Task: estimate the r²SCAN result for Al₄CuTi in I4/mmm.
Answer: lattice parameter along the a axis 6.361 Å and unit-cell parameter c 5.475 Å

Q: What does r2SCANh give for SrSiO₃ in Pm3̄m?
A: The calculated largest E_g near the Fermi energy is 4.822 eV and the calculated energy of the lowest unoccupied state relative to the highest occupied state is 4.822 eV.

Task: estimate the r2SCAN+SOC result for PdRh₂Ti₃ in P4/mmm.
Answer: calculated electronic band gap 0.00 eV

Q: What does r²SCAN give for I_Se in a sheet of VSe₂ (dopant: I, 7.14%)?
A: The total magnetic moment per cell is 7.999 Bohr magnetons and the maximum local spin moment is 1.401 Bohr magnetons.

Task: estimate the HSE06 result for TiHf₂N₂ in C2/m.
Answer: DOS within ~0.4 eV of E_F 0.290 states/eV per atom

Q: What does PBEsol give for a (010)-oriented surface of PdFe₃Mn₂ in C2/m (5.3-Å-thick slab) (remark: doubtful)?
A: The net magnetization is 1.76 μ_B/atom.

Q: What does PBEsol give for Va_In× in InCu₆Si in Pmm2 (cell size N_atoms = 32)?
A: The DOS within ~0.4 eV of E_F is 0.318 states/eV per atom.

Q: What does HISS give for a neutral P vacancy (next to 4 Mn) in La2Mn3RhP4 in P-4m2 (30-atom cell)?
A: The DOS within ~0.4 eV of E_F is 0.308 states/eV per atom, the spin polarization around the Fermi energy is -4.61 %, the total magnetic moment per cell is 38.3 Bohr magnetons and the maximum local spin moment is 4.173 Bohr magnetons.